With PBEsol, we obtain for the band of the bend of OH bonded to Hf and Si (one mode per cell) at the reacting site after the step O-HfBr3* + H → O-HfBr2* + HBr (earlier: HfBr4 binds at O-H and loses Br as HBr) on hydroxylated α-cristobalite SiO2(101) (single silanols, 4.9 OH/nm²) (in-plane cell area of 1.6 nm²) (remark: such values missed their lab check in r2SCAN+rVV10; the product may have lower forms) a harmonic wavenumber of 1097 cm-1.